Simulation summary

Task: estimate the r2SCAN result for Mg2Rh5SnSi2 (P4/mbm).
Answer: interband ε2 (0.5 eV) 56, interband ε2 (0.75 eV) 38, interband ε2 (1 eV) 36, interband ε2 (1.25 eV) 29, interband ε2 (1.5 eV) 21 and interband ε2 (2 eV) 16

Q: What does r2SCAN give for SmRhBi (Pnma)?
A: The interband ε2 (0.5 eV) is 32, the interband ε2 (0.75 eV) is 18, the interband ε2 (1 eV) is 14, the interband ε2 (1.25 eV) is 17, the interband ε2 (1.5 eV) is 15 and the interband ε2 (2 eV) is 13.

Task: estimate the r2SCAN result for BaSrMg2 (Cm).
Answer: interband ε2 (0.5 eV) 63, interband ε2 (0.75 eV) 45, interband ε2 (1 eV) 33, interband ε2 (1.25 eV) 19, interband ε2 (1.5 eV) 15 and interband ε2 (2 eV) 9.7

Task: estimate the r2SCAN result for rock-salt YS (Fm-3m).
Answer: interband ε2 (3 eV) 1.1 and interband ε2 (5 eV) 2.8

Q: What does r2SCAN give for La5PdAu2 (Pbam)?
A: The interband ε2 (0.5 eV) is 113, the interband ε2 (0.75 eV) is 65, the interband ε2 (1 eV) is 41, the interband ε2 (1.25 eV) is 28, the interband ε2 (1.5 eV) is 24 and the interband ε2 (2 eV) is 15.

Q: What does r2SCAN give for La8RuSn2 (C2/m)?
A: The interband ε2 (0.5 eV) is 76, the interband ε2 (0.75 eV) is 50, the interband ε2 (1 eV) is 38, the interband ε2 (1.25 eV) is 32, the interband ε2 (1.5 eV) is 25 and the interband ε2 (2 eV) is 22.

Task: estimate the r²SCAN+rVV10 result for CoPdSe4 (P2/m).
Answer: interband ε2 (0.5 eV) 29, interband ε2 (0.75 eV) 34, interband ε2 (1 eV) 39, interband ε2 (1.25 eV) 27, interband ε2 (1.5 eV) 23 and interband ε2 (2 eV) 24

Task: estimate the r2SCAN result for Y4CuAg2Zn (R-3m).
Answer: interband ε2 (3 eV) 7.0 and interband ε2 (5 eV) 4.8

Q: What does r2SCAN give for TaW (Cm)?
A: The interband ε2 (3 eV) is 19 and the interband ε2 (5 eV) is 17.

Task: estimate the r2SCAN result for BaPt2Al5 (Immm).
Answer: interband ε2 (3 eV) 11 and interband ε2 (5 eV) 6.8

Q: What does r2SCAN give for Sc2MgPd2Zn2 (C2/m)?
A: The interband ε2 (3 eV) is 8.6 and the interband ε2 (5 eV) is 7.4.

Task: estimate the r2SCAN result for InTiSe2 (P-6m2).
Answer: interband ε2 (0.5 eV) 32, interband ε2 (0.75 eV) 32, interband ε2 (1 eV) 13, interband ε2 (1.25 eV) 8.1, interband ε2 (1.5 eV) 12 and interband ε2 (2 eV) 11

Task: estimate the r2SCAN result for Hf2In4Ga (P4/mbm).
Answer: interband ε2 (0.5 eV) 62, interband ε2 (0.75 eV) 40, interband ε2 (1 eV) 43, interband ε2 (1.25 eV) 32, interband ε2 (1.5 eV) 31 and interband ε2 (2 eV) 21

Q: What does r2SCAN give for Sr2Ag2Ge (C2/m)?
A: The interband ε2 (3 eV) is 6.2 and the interband ε2 (5 eV) is 4.0.

Task: estimate the r2SCAN result for Y3Au2Ga4 (C2/m).
Answer: interband ε2 (0.5 eV) 53, interband ε2 (0.75 eV) 29, interband ε2 (1 eV) 31, interband ε2 (1.25 eV) 34, interband ε2 (1.5 eV) 29 and interband ε2 (2 eV) 19

Q: What does r2SCAN give for SrRhAl4Si2 (P4/mmm)?
A: The interband ε2 (0.5 eV) is 32, the interband ε2 (0.75 eV) is 31, the interband ε2 (1 eV) is 20, the interband ε2 (1.25 eV) is 21, the interband ε2 (1.5 eV) is 23 and the interband ε2 (2 eV) is 21.

Task: estimate the r2SCAN result for Ir2GaAl (P4/mmm).
Answer: interband ε2 (0.5 eV) 13, interband ε2 (0.75 eV) 29, interband ε2 (1 eV) 27, interband ε2 (1.25 eV) 21, interband ε2 (1.5 eV) 20 and interband ε2 (2 eV) 15

Task: estimate the r2SCAN result for La2Cu5Ge3 (Ibam).
Answer: interband ε2 (0.5 eV) 100, interband ε2 (0.75 eV) 47, interband ε2 (1 eV) 32, interband ε2 (1.25 eV) 22, interband ε2 (1.5 eV) 15 and interband ε2 (2 eV) 10

Task: estimate the r2SCAN result for Y2MnRu3 (R-3m).
Answer: interband ε2 (0.5 eV) 72, interband ε2 (0.75 eV) 64, interband ε2 (1 eV) 55, interband ε2 (1.25 eV) 46, interband ε2 (1.5 eV) 42 and interband ε2 (2 eV) 26

Q: What does r2SCAN give for VMn2Fe5 (I4/mmm)?
A: The interband ε2 (0.5 eV) is 53, the interband ε2 (0.75 eV) is 52, the interband ε2 (1 eV) is 49, the interband ε2 (1.25 eV) is 40, the interband ε2 (1.5 eV) is 29 and the interband ε2 (2 eV) is 23.

Q: What does r2SCAN give for Ca4Zn (P-421c)?
A: The interband ε2 (0.5 eV) is 83, the interband ε2 (0.75 eV) is 55, the interband ε2 (1 eV) is 27, the interband ε2 (1.25 eV) is 15, the interband ε2 (1.5 eV) is 9.4 and the interband ε2 (2 eV) is 4.9.

Task: estimate the r2SCAN result for NiCuSn2 (Pmma).
Answer: interband ε2 (0.5 eV) 121, interband ε2 (0.75 eV) 76, interband ε2 (1 eV) 40, interband ε2 (1.25 eV) 28, interband ε2 (1.5 eV) 21 and interband ε2 (2 eV) 16

Task: estimate the r2SCAN result for TiNbZnIn (Pmmm).
Answer: interband ε2 (3 eV) 16 and interband ε2 (5 eV) 10

Task: estimate the r2SCAN result for LaNiIrSnP (P4/nmm).
Answer: interband ε2 (0.5 eV) 17, interband ε2 (0.75 eV) 14, interband ε2 (1 eV) 18, interband ε2 (1.25 eV) 20, interband ε2 (1.5 eV) 21 and interband ε2 (2 eV) 25